Computed values

* triclinic Ag2Mo2O7, strontium substituting for silver (SrAg), atomic position 2i: 0.23, 0.73, 0.54: r2SCAN with HSE06 band edges (remark: further charges may be stable) transition level ε(+/0) measured from the VBM 2.52 eV, transition level ε(+/0) measured down from the CBM 0.56 eV